Ag16ScGa15Se24S8 (P1) | HSE06 | calculated band gap including spin-orbit coupling 1.66 eV | crystal density 5.28 g/cc | decomposition energy ΔE<sub>d</sub> (compound minus competing phases) 16 meV/atom
(11-2) m-Co<sub>4</sub>Al<sub>13</sub> surface (C2/m), ISPIN = 1 | r2SCAN | E<sub>vac</sub> − E<sub>F</sub> 4.4 eV
(102) MnCoGe<sub>4</sub> surface (I4/m) | r2SCAN | E<sub>vac</sub> − E<sub>F</sub> 4.4 eV
NaScP2S6 (P-31c) | r2SCAN+rVV10 (remark: no self-trapped carrier was found) | hole self-trapping energy 0.00 eV
V<sub>2</sub>SiO<sub>5</sub> (P-1) | HSE06 | average volume per atom 10 A^3/atom
YMg<sub>3</sub>Ni (P2<sub>1</sub>/m) | r2SCAN+rVV10 | net magnetic moment μ 0.0 μ_B/atom
Sr<sub>15</sub>Ni<sub>16</sub>TaO<sub>48</sub> (P1) | r2SCAN+U | incompressibility 85 GPa
Nb<sub>11</sub>W<sub>5</sub> (Pm-3m) | r2SCAN | rigidity modulus 39 GPa | tensile modulus 110 GPa
Ag<sub>8</sub>In<sub>7</sub>WTe<sub>8</sub>Se<sub>8</sub> (C2) | r2SCAN+rVV10 | crystal density 6.03 g/cc | decomposition energy ΔE<sub>d</sub> (compound minus competing phases) 116 meV/atom | cohesive energy 3.23 eV per atom | D(E<sub>F</sub>) 0.06 per eV per atom
siliceous ferrierite (SiO<sub>2</sub>) (Immm), (001) face | r2SCAN | VBM depth below vacuum 5.8 eV; vs lab value: SiO2 (amorphous): ionisation energy = 9.4 eV
(11-23) Sr<sub>3</sub>PbNiO<sub>6</sub> surface (R-3c) | r2SCAN | surface energy σ 1.1 J m⁻²
rocksalt BaO, Mg<sub>i</sub> defect | a hydrogen-like model (on r2SCAN's band mass) (remark: a hydrogen-like estimate) | donor level below the CBM 0.00 eV | deepest defect level measured from the nearest band edge 0.01 eV
Ca<sub>2</sub>PO<sub>3</sub>N (Pnma) | HSE06 | calculated band gap 5.4 eV
Te<sub>2</sub>SeO<sub>7</sub> (Pmn2<sub>1</sub>) | HSE06 | calculated minimum direct band gap 4.71 eV
(112) CsNaTiO<sub>3</sub> surface (Cmcm) | r2SCAN | surface energy σ 0.6 J m⁻²
SrLaPt (Pmmn) | r2SCAN+rVV10 | average volume per atom 37 A^3/atom
Li<sub>2</sub>HgSiSe<sub>4</sub> (I-42m), face: (0 0 1) | r2SCAN (remark: with most of the surface rearranged) | mean specific surface energy of the Wulff polyhedron 0.36 J m⁻² | percentage area of the main crystallographic form in the equilibrium habit 55 % | flatness of the equilibrium crystal habit 1.07 | elongation of the crystal's equilibrium form 1 | degree of sphericity of the equilibrium crystal habit 0.94 | formation energy of a 5-nanometer particle -0.770 eV per atom
TbNi3Cu2 (P6/mmm), (11-20) surface, slab: large | r2SCAN | r2SCAN-calculated fluorine adsorption energy ΔE_F -2.546 eV
CuPdS<sub>2</sub> (Pmna), neutral V<sub>Cu</sub> defect, copper chemical potential at its upper limit | r2SCAN | formation energy E<sub>f</sub> 1.4 eV
KAsBr4 (C2/c) | r2SCAN+rVV10 | incompressibility 16 GPa
Pb<sub>2</sub>MgReO<sub>6</sub> (Fm-3m) | r2SCAN (remark: with spin-orbit coupling) | decomposition energy ΔE<sub>d</sub> (compound minus competing phases) 32 meV/atom
Cu2CdGeTe2Se2 (C2) | r2SCAN | crystal density 5.85 g/cc | decomposition energy ΔE<sub>d</sub> (compound minus competing phases) 21 meV/atom | cohesive energy 3.10 eV per atom
Bi<sub>15</sub>AuGe<sub>16</sub>Te<sub>48</sub> (C2) | r2SCAN+rVV10 | average volume per atom 34 A^3/atom
(010) Y<sub>3</sub>Ni surface (Pnma) | RPBE | ΔE_H (RPBE) -1.00 eV | OH adsorption energy (RPBE) -2.42 eV | E<sub>ads</sub>(H) − E<sub>ads</sub>(OH) (RPBE) 1.42 eV
BaPt5Si12 (C2/m) | a learned potential, on slabs that it relaxed and DFT didn't | average surface energy of the equilibrium crystal shape from slabs relaxed with a machine-learned potential rather than DFT 1.47 J m⁻² | area fraction of the dominant facet family in the Wulff shape (MLIP-relaxed slabs, no DFT relaxation) 15 % | Wulff shape flatness (MLIP-relaxed slabs, no DFT relaxation) 1.15 | elongation of the Wulff polyhedron based on surface slabs relaxed by a machine-learned force field instead of DFT 1.03 | sphericity of the equilibrium crystal shape from slabs relaxed with a machine-learning potential rather than DFT 0.97
BaPdSi3 (I4mm), (100) surface | r2SCAN | surface energy σ 0.8 J m⁻²
V7Pt (Im-3m), (321) surface | r2SCAN | surface energy σ 3.0 J m⁻²
Y<sub>4</sub>Te<sub>2</sub>Se (R-3m) | r2SCAN | crystal density 5.64 g/cc | decomposition energy ΔE<sub>d</sub> (compound minus competing phases) 63 meV/atom | cohesive energy 4.79 eV per atom | D(E<sub>F</sub>) 0.63 per eV per atom
Pb8Ti7ReO24 (Pm-3m) | HSE06 | crystal density 8.75 g/cc | decomposition energy ΔE<sub>d</sub> (compound minus competing phases) 48 meV/atom
Sc5Te4 (I4/m), (210) surface | r2SCAN+rVV10 | E<sub>vac</sub> − E<sub>F</sub> 3.2 eV
NaTlNiF<sub>6</sub> (P-31c) | HSE06 | calculated minimum direct band gap 4.06 eV | crystal density 5.16 g/cc | decomposition energy ΔE<sub>d</sub> (compound minus competing phases) 15 meV/atom
BaTaO2N (P4/mmm), (001) surface | r2SCAN+rVV10 (remark: may be polar) | surface energy σ 1.5 J m⁻²